Calculated properties

Within r2SCAN+rVV10, C7H13N5 (P-1) is found to have an electrons per atom (filled shells, C 2p) of 2.9, a band centre from the valence band top (filled shells, C 2p) of -4.30 eV, an electrons per atom (filled shells, H 1s) of 0.7, a band centre from the valence band top (filled shells, H 1s) of -4.60 eV, an electrons per atom (filled shells, N 2p) of 3.3 and a band centre from the valence band top (filled shells, N 2p) of -3.39 eV.
Within r²SCAN, OsAsSe (P2_1/c, No. 14) is found to have an electrons per atom (filled shells, Os 5d) of 7.0, a band centre from the valence band top (filled shells, Os 5d) of -2.57 eV, an electrons per atom (filled shells, As 4s) of 1.7, a band centre from the valence band top (filled shells, As 4s) of -10.97 eV, an electrons per atom (filled shells, As 4p) of 3.3 and a band centre from the valence band top (filled shells, As 4p) of -3.52 eV.